TbSCl (P2₁/c), temperature: 300 by Boltzmann equation in PET-OMat, on a structure that the potential relaxed and DFT didn't → share of the lattice thermal conductivity that is tunnelling between modes at 300 K by the Boltzmann equation in a learned potential 9.00 %, share of the heat-carrying phonons' scattering that is by four-phonon collisions at 300 K by the Boltzmann equation in a learned potential 8.0 %, free path beyond which half of the heat is carried at 300 K by the Boltzmann equation in a learned potential 12.3 nm, lattice thermal conductivity along a at 300 K by the Boltzmann equation in a learned potential 1.49 W/(m K), lattice thermal conductivity along b at 300 K by the Boltzmann equation in a learned potential 1.96 W/(m K), lattice thermal conductivity along c at 300 K by the Boltzmann equation in a learned potential 2.66 W/(m K)